Calculated properties

The (10-10) surface plane of Al2O3 (aluminum oxide) (P6_3/mmc) (d_slab = 5.2 Å) was studied in DFT-PBEsol, where its VBM depth below vacuum equals 6.5 eV.
Within DFT (r2SCAN), the (010) surface plane of K2BC3N3 (Fdd2) (d_slab = 10.0 Å) is found to have a VBM depth below vacuum of 3.9 eV.